Simulation summary

At the r2SCAN with semicore states level, a Zn atom (bonded to 4 O at 1.92 to 2.07 Å) in underdense amorphous InGaZnO$_{4}$ of density 4.75 g/cm³ (defect-free, quenched sample 4) (remark: such values missed their lab check; a learned potential made the glass) shows a zinc-67 quadrupolar coupling C_Q of 34.9 MHz.